Computed values

Calculations on O at the Σ3 (111)[1-10] symmetric tilt grain boundary in fcc Ir (most stable interstitial site, one solute atom per 0.77 nm²) with r²SCAN (remark: this method missed its lab check) yield an E_seg relative to a substitutional site in bulk Ir (negative if bound) of 0.17 eV.